Calculated properties

tetragonal MoSiC₂ in P4̄m2, neutral antisite Si on the Mo sublattice (Si_Mo), 32-atom supercell, elemental reference states; PET-OMAD-S (machine-learned potential); formation energy E_f: -1.35 eV
monoclinic NiZr₄S₈ in C2/m, neutral S-site vacancy (V_S) (site 3 of 3), 26-atom supercell, elemental reference states; PET-MAD-S 1.6 (machine-learned potential); formation energy E_f: 3.57 eV
tetragonal NiRuSr₂Si₂ in P4̄m2; r2SCAN; elastic modulus C33: 33.47 GPa; elastic modulus C44: 19.99 GPa; polycrystalline Poisson's ratio ν (Hill average): 0.192; longitudinal acoustic velocity (polycrystalline average): 4.184 km/s; aggregate shear-wave velocity V_S: 2.583 km/s; elastic Debye temperature θ_D: 293.9 K
tetragonal In₃Sc₂La(101) in P4/mmm, film thickness 10.3 Å; LDA (VWN) (remark: doubtful: it includes the strain energy of another functional's geometry); surface energy σ: 1.25 J m-2
hexagonal AlMn₃Nb₂ in P6₃/mmc; PBEsol; K_0: 220 GPa
orthorhombic Ir₅Ta(100) in Cmmm, film thickness 7.7 Å; r2SCAN+SOC (remark: doubtful: it includes the strain energy of another functional's geometry); surface energy σ: 3.38 J m-2
LaCN₂F, (110) thin film, ≈13-Å-thick layer with the outermost F substituted by H, indices in the ordered crystal's lattice basis; HSE06; calculated band gap: 3.97 eV
trigonal FeMg₂BaH₈(101̄0) in P3̄m1, film thickness 7.8 Å; rMGGAC; ionization potential: 4.19 eV